First-principles data

1. Ba<sub>2</sub>Nb<sub>2</sub>O<sub>7</sub> (space group C2/m): r²SCAN mean Bader basin volume (Ba) 26.7 Å³, mean Bader basin volume (Nb) 12.1 Å³, mean Bader basin volume (O) 20.6 Å³
2. RbSnBr<sub>2</sub>Cl (space group I4/mcm): r2SCAN+rVV10 mean Bader basin volume (Rb) 32.3 Å³, mean Bader basin volume (Sn) 22.0 Å³, mean Bader basin volume (Br) 41.5 Å³, mean Bader basin volume (Cl) 37.7 Å³